crystal	case	functional	remark	result
amorphous In-Ga-Zn oxide (In:Ga:Zn = 1:2:1)	Ga atom (bonded to 5 O; 4.00 Å from the defect) at an O vacancy holding one H (charge -1; as H on metal; the missing O was bonded to 3 Ga; nearest metals Ga at 1.4 Å, Zn at 2.0 Å, Ga at 2.3 Å, Zn at 3.0 Å and Ga at 3.2 Å)	r²SCAN	such values missed their lab check; a learned potential made the glass; metals trap two of the electrons, and in HSE06 such forms are almost never as stable as charge +1	⁷¹Ga C_Q -26.8 MHz; electric field gradient asymmetry parameter 0.65
amorphous In-Ga-Zn-O (In:Ga:Zn = 2:1:1)	Ga atom (bonded to 4 O; 2.80 Å from the defect) at interstitial H (charge -1; as H on metal; nearest metals In at 1.8 Å, In at 1.9 Å, Ga at 2.8 Å, In at 3.4 Å and Ga at 3.5 Å)	LAK on r2SCAN geometries	such values missed their lab check; a learned potential made the glass; usually not the lowest form at this charge	⁷¹Ga C_Q 18.2 MHz
amorphous In-Ga-Zn-O (In:Ga:Zn = 1:3:2)	Ga atom (bonded to 4 O; 3.71 Å from the defect) at interstitial H (charge +1; as a hydroxyl; nearest metals Ga at 2.4 Å, Zn at 2.5 Å, Ga at 2.9 Å, In at 3.0 Å and In at 3.0 Å)	LAK on r2SCAN geometries	such values missed their lab check; a learned potential made the glass	⁷¹Ga C_Q -14.3 MHz
a-InGaZnO4 at a low density of 5.53 g/cm³	Ga atom (bonded to 4 O; 3.40 Å from the defect) at an O vacancy holding one H (charge -1; as H on metal; the missing O was bonded to 1 In, 1 Ga and 2 Zn; nearest metals Ga at 1.9 Å, Zn at 2.0 Å, In at 2.2 Å, Zn at 2.7 Å and Ga at 3.5 Å)	LAK on r2SCAN geometries	such values missed their lab check; a learned potential made the glass; it may ionize in a larger cell; metals trap two of the electrons, and in HSE06 such forms are almost never as stable as charge +1	⁷¹Ga C_Q 11.6 MHz
amorphous Ga-Zn-O with Ga:Zn = 5:1	Ga atom (bonded to 5 O and 1 H; to 5 O without the defect; 1.97 Å from the defect) at interstitial H (charge -1; as H on metal; nearest metals Ga at 1.7 Å, Ga at 2.0 Å, Ga at 2.5 Å, Zn at 2.9 Å and Ga at 3.1 Å)	LAK on r2SCAN geometries	such values missed their lab check; a learned potential made the glass; usually not the lowest form at this charge	⁷¹Ga C_Q 12.8 MHz
amorphous Ga-Zn oxide (Ga:Zn = 2:1)	Ga atom (bonded to 4 O at 1.80 to 1.89 Å) (the higher in coupling of 2 such), defect-free, quenched sample 2	r2SCAN with semicore states	such values missed their lab check; a learned potential made the glass; the sign means little, as η is near 1	⁷¹Ga C_Q -11.9 MHz
amorphous In-Ga-Zn-O (In:Ga:Zn = 2:3:1)	Ga atom (bonded to 4 O at 1.82 to 1.91 Å), pristine, quenched model 2	LAK on r2SCAN geometries	such values missed their lab check; a learned potential made the glass	⁷¹Ga C_Q -18.7 MHz
amorphous In-Ga-O with In:Ga = 1:1	Ga atom (with a share of the trapped electrons; neighbours O at 1.86, 1.87 and 1.94 Å; nearest metal In at 2.53 Å; 2.6 Å from the defect) at interstitial H (charge -1; as a hydroxyl; nearest metals Ga at 2.6 Å, In at 2.6 Å, In at 2.6 Å, In at 2.7 Å and In at 3.2 Å)	LAK on r2SCAN geometries	such values missed their lab check; a learned potential made the glass; it may ionize in a larger cell; metals trap two of the electrons, and in HSE06 such forms are almost never as stable as charge +1	⁷¹Ga C_Q 21.6 MHz; electric field gradient asymmetry parameter 0.67
amorphous In-Ga-O with In:Ga = 1:5	Ga atom (bonded to 4 O; 3.80 Å from the defect) at an O vacancy holding one H (charge +1; as H on metal; the missing O was bonded to 3 Ga; nearest metals Ga at 1.9 Å, Ga at 2.1 Å, Ga at 2.3 Å, In at 3.0 Å and Ga at 3.4 Å)	r²SCAN	such values missed their lab check; a learned potential made the glass	⁷¹Ga C_Q -21.9 MHz; electric field gradient asymmetry parameter 0.49
am-Ga2O3	Ga atom (bonded to 4 O; 2.57 Å from the defect) at interstitial H (charge -1; as H on metal; nearest metals Ga at 1.6 Å, Ga at 2.4 Å, Ga at 2.6 Å, Ga at 2.9 Å and Ga at 2.9 Å)	HSE06 on r2SCAN geometries	such values missed their lab check; a learned potential made the glass; the structure isn't a minimum in HSE06; usually not the lowest form at this charge	⁷¹Ga C_Q 22.1 MHz
amorphous In-Ga-Zn oxide (In:Ga:Zn = 1:4:1)	Ga atom (bonded to 4 O; 3.14 Å from the defect) at an O vacancy holding one H (charge +1; as H on metal; the missing O was bonded to 3 Ga; nearest metals Ga at 1.8 Å, Ga at 2.3 Å, Ga at 2.8 Å, Ga at 3.0 Å and Ga at 3.1 Å)	HSE06 on r2SCAN geometries	such values missed their lab check; a learned potential made the glass	⁷¹Ga C_Q 26.6 MHz
amorphous In-Ga-Zn-O (In:Ga:Zn = 2:2:1)	Ga atom (bonded to 4 O at 1.83 to 1.89 Å), pristine, quenched model 6	r2SCAN with semicore states	such values missed their lab check; a learned potential made the glass	⁷¹Ga C_Q -12.8 MHz
amorphous In-Ga-Zn oxide (In:Ga:Zn = 1:1:2)	Ga atom (bonded to 5 O; to 4 O without the defect; 2.50 Å from the defect) at interstitial H (charge -1; as a hydroxyl; nearest metals Zn at 2.3 Å, Zn at 2.3 Å, Ga at 2.5 Å, Ga at 2.8 Å and In at 3.0 Å)	LAK on r2SCAN geometries	such values missed their lab check; a learned potential made the glass; metals trap two of the electrons, and in HSE06 such forms are almost never as stable as charge +1	⁷¹Ga C_Q -10.2 MHz
amorphous In-Ga oxide (In:Ga = 3:1)	Ga atom (bonded to 4 O; 2.93 Å from the defect) at interstitial H (charge +1; as a hydroxyl; nearest metals In at 2.5 Å, In at 2.7 Å, In at 2.7 Å, Ga at 2.8 Å and Ga at 2.9 Å)	LAK on r2SCAN geometries	such values missed their lab check; a learned potential made the glass; includes a lasting rearrangement of the glass	⁷¹Ga C_Q 10.6 MHz